First-principles data

trigonal Pb2Sb2O5 (P-3m1) was studied in DFT (LDA), where its volume per atom equals 16 A^3/atom.
Within DFT-PBE, Cd5S2Se2Te (I-4m2) is found to have a density of 5.143 g/cm³, a mean distance to the closest neighbouring atom of 2.654 Å, a cell parameter a of 4.381 Å, a c lattice constant of 30.67 Å and an average nearest-neighbor distance at the 4-coordinate Cd site of 2.677 Å.
orthorhombic ordered Sr0.5Ca0.5TiO3 (Cmmm) (+2% (001) biaxial strain) was studied in rigid-ion Morse (force field), where its E(ε) − E(0) equals 7.134 meV atom⁻¹ and its average in-plane normal stress (+ tensile, − compressive) equals 4.792 GPa.
Within DFT-PBEsol, tetragonal AlCuCo (I4mm) (at the lattice parameters of CoAgAl) is found to have a ρλ product along [001] of 13.29 10⁻¹⁶ Ω m².